With r2SCAN+D3(BJ), we obtain for monoclinic Nb3VO10 (Pm, no. 6) (remark: doubtful: the cell and its end members may not have kept one structure) a mixing energy relative to V2O5 and Nb2O5 in the P21/m structure of 29.09 meV per atom.